Computed values

formula, system, functional, remark, energy relative to the bulk rutile (P42/mnm) phase [meV per cation], energy of the crystal that it was cut from relative to the bulk rutile (P42/mnm) phase [meV per cation]
unsupported (210) thin film of brookite-phase TiO2 with 3 cation layers, "pristine surface, indexed using lattice parameters 9.2, 5.4 and 5.1 Å", PBEsol on r²SCAN+rVV10 geometries, not checked against measurements; these methods wrongly put other TiO2 phases below rutile, 244.9, -41.9